Computed values

hydrolytic cleavage of the titanium–oxygen bond of the TiO$_2$ model compound Ti(OH)$_3$-OTi(OH)$_3$ by H2O in an aqueous medium, hydrolytic cleavage in neat water with 4 additional explicit waters; LC-ωPBE-D3(BJ)/SMD//B3LYP-D4 (remark: this method missed its lab check; the change with temperature is unreliable; the metal has fewer neighbors than in many solids, so may react far more easily than its film; the metal may hold too few waters; ωB97M-V's barriers on metals are below measured ones; forms with a further bridge, which can be much lower, were left out); common logarithm of the transition-state theory (TST) rate per bond per second in pure water at 80 °C: 5.3; common logarithm of the transition-state theory (TST) rate per bond per second in pure water at 160 °C: 4.4
amorphous In-Ga-Zn oxide (In:Ga:Zn = 1:2:1), In atom (bonded to 5 O; 3.00 Å from the defect) at interstitial H (charge -1; as a hydroxyl; nearest metals Ga at 2.5 Å, Ga at 2.5 Å, Ga at 2.8 Å, In at 2.8 Å and In at 3.0 Å); LAK on r2SCAN geometries (remark: such values missed their lab check, which had only other elements; a learned potential made the glass; it may ionize in a larger cell; metals trap two of the electrons, and in HSE06 such forms are almost never as stable as charge +1; includes a lasting rearrangement of the glass); indium-115 quadrupolar coupling C_Q: 223 MHz
a shorted capacitor of polar (Pca21) ZrO2 (001) between Mo(110) electrodes, 8 cation planes thick, bcc Mo strained to fit the film, abrupt single-domain model, polarization counted from cubic fluorite, polarized from bottom to top, with one O moved from the film's outermost layer into the electrode at the top interface, one per 80 Å², neutral cell; PBEsol on r2SCAN+rVV10 geometries (remark: the same calculation in r2SCAN+rVV10 missed its lab check); energy to transfer that O atom into the electrode: 2.21 eV
amorphous Ga-Zn mixed oxide with a molar Ga-to-Zn ratio of 1:5, O atom (bonded to 4 Zn; 2.77 Å from the defect) at an O vacancy holding two H (charge +2; as one H on metal and a hydroxyl; the missing O was bonded to 4 Zn; nearest metals Zn at 1.9 Å, Zn at 2.0 Å, Zn at 2.4 Å, Zn at 2.7 Å and Zn at 3.5 Å); r²SCAN (remark: not checked against measurements; a learned potential made the glass; without the cell's charged background, about 0.2 eV higher per unit of positive charge; with the core hole its sign may differ); O 1s XPS binding energy shift (initial-state approximation) referenced to the mean of all O sites in the defect-free film: -0.10 eV; ΔE$_B$(O 1s, initial state) with respect to the same site in the defect-free cell: 0.12 eV
V_N–F complex near the SiO$_2$/GaN(1$\bar{1}$00) interface, z = 0.5 Å into GaN, with z = 0 at interface 1; HISS (remark: one site in one model; the defect moves or rebonds away from this site; includes a wider rearrangement of the stack; not checked against measurements); binding energy with respect to free atomic fluorine (positive if favorable) for a Fermi level at the GaN valence band edge: 2.04 eV; energy cost of removing the bound F as a free atom with E$_F$ at mid-gap of GaN: 4.07 eV
RhCl2 adsorbed on P-precovered Rh(211) with 3.7 P atoms per nm², 1.07 nm² cell; r2SCAN+rVV10//rev-vdW-DF2 (remark: the same calculation in rev-vdW-DF2 missed its lab check on clean surfaces; the slab's lower magnetic state isn't used); reaction energy of formation from solid rhodium, gaseous HCl and gaseous H$_2$: -1.95 eV; change in E$_{ads}$ with respect to the pristine surface (positive = less strongly bound): 0.86 eV
molybdenum (Mo) in Im$\bar{3}$m, cubic, ordered substitutional alloy with Cd occupying 1/16 of the Mo sites, Mo$_{15}$Cd (Pm-3m), neutral cell; RPBE; mean lattice parameter ⟨a⟩ (host-cell basis): 3.192 Å
amorphous phase of GeSe, reaction Ge-Se + NH3 → Ge-NH2 + H-Se of one molecule with one Ge-Se bond, averaged over 3 representative bonds; PBE0-D3(BJ) on r2SCAN+rVV10 geometries (remark: barely checked against measurements; a learned potential made the glass; probably about 0.2 eV too low, to judge by coupled cluster on molecules; many such bonds gave no path; at some sites the attacked bond doesn't fully break; a higher saddle may lie on the way; at some sites a higher saddle may lie on the way; at some sites it includes the molecule's move from another atom, where it may react more easily); ΔE‡ relative to the molecule's lowest minimum beside the bond: 1.67 eV
wurtzite ZnO in P63mc, Na on Zn's site next to interstitial Li, charge 0, Cs symmetry, local vibrational mode: the 2nd highest of 2; r²SCAN (remark: its lab check passed, but had no case like this; the structure may be metastable in r2SCAN; may lie within the host's longitudinal optical band); isotope shift Δω of the harmonic mode frequency for the ⁶Li defect relative to the ⁷Li defect: 10.9 cm⁻¹
hydroxylated m-ZrO$_2$($\bar{1}$11) slab with 4.5 bridge-bonded OH per nm² of surface, Pt atom (bonded to 8 C) of intact adsorbed Pt(MeCp)Me3, surface coverage 0.75 nm⁻²; HSE06 ΔSCF on r2SCAN+rVV10 geometries (remark: not checked against measurements; less sure for a transition metal in a compound); core-level Pt 4f7/2 binding-energy shift (relative to Pt bonded to 8 C in gaseous Pt(MeCp)Me3): -0.61 eV
breaking by HF$_2$⁻, in water, of the Ge-Ge bond of a corner Ge(OH)-Ge on a ten-atom germanium cage capped with H (a (111)-face cluster model of germanium), explicit solvation by 3 further H2O, 1 mol dm⁻³ etchant, by an associative mechanism; B3LYP-D4/C-PCM (remark: this method missed its lab check; ωB97M-V's barriers for Ge and SiGe are far above those from measured etch rates); free energy difference at 25 °C between the two points that fix the ωB97M-V barrier (upper minus lower): 137.6 kJ/mol
amorphous Al2O3 on amorphous InGaZnO4, Ga atom (bonded to 3 O at 1.79 to 1.83 Å and 1 F at 1.93 Å; bonded to the added F; 0.6 Å into the amorphous InGaZnO4 from the interface) at an O vacancy with added 2 F (charge 0; 2.4 Å into the amorphous Al2O3 from the interface) in a stack; HSE06 ΔSCF (remark: atoms' shifts narrowly missed their lab check; one small model of the interface); Ga 2p binding energy shift with respect to the same atom without the defect: 0.49 eV
aluminum nitride (AlN), Y$_{Al}$–Si$_{Al}$, charge 0, spin 1/2, about C1 symmetry, nucleus: Al with 4 N at 1.88 to 1.90 Å, 5.28 Å from the atom with the most spin; r2SCAN on HSE06 geometries; e²qQ/h of ²⁷Al: 2.09 MHz; spin density integrated over the atom's Voronoi cell: 0.008 electrons
initially bare tetragonal SrTiO3(001), SrO-ended, after adsorbing 9.9 HCl per nm², 1.21 nm² cell; r2SCAN+rVV10 (remark: a rebuilt layer, which a real surface needn't reach); vacuum potential energy step change from the unmodified surface, relative to the deep-slab potential: 4.39 eV
InN (P63mc) with O on 6.25% of the N sites (2.0×10²¹ cm⁻³), periodic array of neutral dopants, at the undoped r2SCAN lattice, no spin-orbit coupling; TASK on r2SCAN geometries (remark: the same calculation in HSE06 missed its lab check); Burstein–Moss shift ΔE$_{BM}$ (undoped host, rigid bands, same electron concentration): 2.334 eV; optical effective mass m*$_{opt}$ from rigidly filling the undoped host's conduction band with as many electrons: 0.525 m0; unscreened plasmon energy of the undoped host at matched electron density in the rigid-band approximation (RBA): 2.30 eV
aqueous-phase Si–O bond scission by H$_3$PO$_4$ + H$_3$O⁺ in the SiO$_2$ model cluster SiF$_3$-OSi(OH)$_3$, associative reaction path, 1 M etchant as a preformed complex, 3 added explicit waters; r2SCAN-D4/SMD//B3LYP-D4 (remark: this method missed its lab check); overall free-energy barrier ΔG‡ (25 °C, largest climb from the reactants or any earlier minimum): 55.6 kJ/mol; log10(k$_{Eyring}$/s⁻¹) per bond at 25 °C with 1 mol/L pre-associated etchant: 3.0
tetragonal BaTiO3 in P4mm, Pb on Ba's site; r2SCAN with HSE06 band edges (remark: the perfect host is probably unstable at 0 K; a further charge may be stable); sole stable charge state: 0.00 e
sapphire (alumina), O$_{i}$–Ga$_{Al}$, charge -1, spin 1/2, about C1 symmetry, nucleus: O with 3 Al at 1.85 to 2.05 Å and 1 O at 1.86 Å, part of the defect, 1.86 Å from the atom with the most spin; HSE06 (remark: this charge is never the stable one); p-projected spin magnetization within the atom's PAW sphere: 0.392 electrons
polar orthorhombic (Pca21) HfO2 with La on 3.12% of the cation sites and V on 3.12% of the cation sites, stress-free, one quasi-random Hf30LaVO64 cell; r2SCAN+rVV10 (remark: not checked against measurements); a-axis lattice constant: 5.264 Å; b lattice parameter: 5.032 Å; lattice parameter c: 5.062 Å
hydroxyl-covered (0001) face of hexagonal La$_2$O$_3$ with an areal density of 10.0 OH nm⁻², reaction O-H* + InMe3 → O-InMe2* + CH4 (first ligand exchange), 1.20 nm² supercell; transition-state theory on RPBE//r2SCAN+rVV10 (remark: r2SCAN+rVV10 missed its lab check on barriers); base-10 logarithm of the rate constant (s⁻¹) at 400 °C, with the adsorbed state as the initial state: 5.4
amorphous In-Zn mixed oxide with a molar In-to-Zn ratio of 2:1, O atom (bonded to 4 In and 1 Zn; to 3 In and 1 Zn without the defect; 3.40 Å from the defect) at an O vacancy holding one H (charge -1; as H on metal; the missing O was bonded to 3 In and 1 Zn; nearest metals In at 1.8 Å, In at 2.3 Å, Zn at 2.7 Å, In at 3.7 Å and In at 3.8 Å); HSE06 on r2SCAN geometries (remark: such values missed their lab check; a learned potential made the glass; it may ionize in a larger cell; metals trap two of the electrons, and in HSE06 such forms are almost never as stable as charge +1); nuclear quadrupole coupling constant C_Q of ¹⁷O: -1.52 MHz
atomic carbon incorporated interstitially just below the (0001)-oriented Ti surface, C areal density 1.9 nm⁻², energetically preferred site in the top 2.15 Å of the solid; RPBE on rescaled rev-vdW-DF2 geometries (remark: the same calculation in rev-vdW-DF2 missed its lab check on pure metals; magnetic, but relaxed without spin); absorption energy (C referenced to gas-phase CH$_4$ − 2 H$_2$, negative = exothermic): 0.08 eV; relative energy (on-surface carbon taken as zero): -0.73 eV
V_O filled by one H in amorphous In-Ti-O, In:Ti = 5:1; HISS (remark: a learned potential made the glass; not checked against measurements; single trapped electrons weren't searched, and may be lower in hybrids; some of its traps are shallow in r2SCAN, and may ionise in a larger cell; leaves out sites that trap nothing; at some sites another trap is over 1 eV lower); σ of ε(+1/-1) over sites: 0.28 eV; standard deviation among sites of the charge-state transition level (+1/-1), after any energetically downhill hop in either charge state: 0.31 eV
ZrCp(NMe2)3 adsorbed on Ge(100)-(2×1), with one OH and one H on each dimer, and every OH on the same side of the row, coverage 0.78 per nm², reacted: ZrC11H25N3O (with H2O from the surface, on Ge); RPBE-D3//r2SCAN+rVV10 (remark: not checked against measurements; other products may be lower); adsorption energy of the reacted state relative to the gas-phase molecule (negative if exothermic): -1.96 eV
SiO$_2$/4H-SiC structure (polar faces) after nitridation, C atom (bonded to 1 H at 1.11 Å and 3 Si at 1.88 to 1.91 Å; bonded to the added H; 0.6 Å into the 4H-SiC from the interface at the Si face (0001) of 4H-SiC) at Al on Si's site with added H (charge 0; 1.5 Å into the 4H-SiC from the interface at the Si face (0001) of 4H-SiC) in a stack; PBEsol ΔSCF on HSE06 geometries (remark: atoms' shifts narrowly missed their lab check; one small model of the interface); C 1s binding energy shift with respect to the same atom without the defect: 0.24 eV; C 1s chemical shift due to initial-state effects, relative to the same atom in the defect-free system: -0.05 eV; final-state contribution to the C 1s core-level shift relative to the same atom without the defect: 0.29 eV
SiH$_2$I$_2$* → SiH$_2$I* + I* on the Si-terminated tetragonal MoSi$_2$(112) surface with 2.4 (CH$_3$)$_3$CN/nm² preadsorbed, supercell area of 1.65 nm²; optB88-vdW//rev-vdW-DF2 (remark: the same calculation in rev-vdW-DF2 missed its lab check on clean surfaces' barriers; any barrier to entering the layer is left out); saddle-point energy with respect to the gaseous reactant: -0.05 eV
dinickel silicide (Ni$_2$Si) in Pnma, orthorhombic, vacancy-assisted sodium migration, Ni-site species + V_Ni pair, cell setting b < a < c, chemical-potential range cut off by elemental precipitation or spontaneous vacancies, stability against other compounds not imposed; r²SCAN (remark: this method missed its lab check; diffusion in real samples may be far faster); activation energy for diffusion including vacancy formation in the nickel-rich limit: 2.38 eV; activation energy for diffusion including vacancy formation in the silicon-rich limit: 1.59 eV
Cl/Si$_{0.5}$Ge$_{0.5}$(100)-(2×1) at a coverage of one Cl on each dimer atom, etch step (*Ge)2(*GeCl)SiCl + H(g) → (*Ge)2SiHCl + *GeCl• (H• breaking the Si-Ge dimer bond, from the Si side), initial Si coordination: Cl at 2.04, Ge at 2.38, Ge at 2.39, Ge at 2.46 Å, bond broken: 2.46 Å, lateral cell area 1.22 nm²; r2SCAN+rVV10 (remark: one random arrangement of the alloy); change in outward dipole moment per cell from the initial surface to the adsorbed products: 0.04 e Å
α-quartz silica, N$_{O}$–Ga$_{Si}$, lowest-energy configuration for each charge state; HSE06 (remark: the supercell may bias an open shell's anisotropy; not checked against measurements); dΔE_f/dε for (001) in-plane biaxial strain (positive in tension), q = -1, ε$_F$ = 0 at the VBM: -56 meV/%; dE_f/dε for uniaxial stress ∥ [100] (ε > 0 in tension, q = -1, E$_F$ = E$_{VBM}$, min. over orientations): -42 meV/%; formation energy change per unit tensile strain under [100] uniaxial stress, highest value over orientations, q = -1, E$_F$ at the valence band maximum: -9 meV/%
single Sc atom on suspended single-layer 1T-TiS$_2$ with one V_S in the top face, adsorbed from above; r2SCAN+rVV10; Sc Bader charge: 1.74 e; atomic moment of scandium by Hirshfeld analysis: 0.10 Bohr magnetons; total magnetization: 4.88 Bohr magnetons; shortest Sc–S distance d$_{min}$: 2.30 Å; shortest Sc–Ti distance d$_{min}$: 3.15 Å
an O vacancy near the interface of orthorhombic Hf0.5Zr0.5O2(100) on amorphous Al2O3, 2.8 Å into the orthorhombic Hf0.5Zr0.5O2 from interface 2, at a site bonded to 2 Hf + 2 Zr; HSE06 (remark: one site in one model; shallow levels aren't counted); preferred charge state with E$_F$ at the top of the valence band of orthorhombic Hf$_{0.5}$Zr$_{0.5}$O$_2$: 2 e; stable charge state with the Fermi level at the CBM of orthorhombic Hf$_{0.5}$Zr$_{0.5}$O$_2$: -2 e
GaAlAs2 (P-4m2) with Se on 3.12% of the As sites (6.8×10²⁰ cm⁻³), ordered alloy, periodic array of neutral dopants, at the undoped r2SCAN lattice, no spin-orbit coupling; TASK on r2SCAN geometries (remark: not checked against measurements); doping-induced valence band edge shift (aligned at the host cores): -0.072 eV; remaining spectral weight at the top of the valence band: 98 %; VBM weight on Se: 1.4 %; dopant-induced CB edge shift (host-core reference): -0.084 eV; band-unfolding weight of the CBM state: 97 %; Se character of the CBM: 2.3 %